Computed values

compound  space group  case  functional  remark  Ea of the net-transport (non-tracer) diffusivity of Co at 300 °C [eV]  base-10 logarithm of the net-transport diffusion coefficient of cobalt, as distinct from its tracer value, in cm²/s at 100 °C  base-10 logarithm of the net-transport diffusion coefficient of cobalt, as distinct from its tracer value, in cm²/s at 300 °C  base-10 logarithm of the net-transport diffusion coefficient of cobalt, as distinct from its tracer value, in cm²/s at 400 °C
cobalt monosilicide  P2₁3, no. 198  Si-rich by 0.2 at.%  RPBE + transition-state theory with r2SCAN vibrations  the same calculation in r2SCAN missed its lab check on diffusion in compounds; a lower path may exist  3.05  -43.7  -29.3  -25.3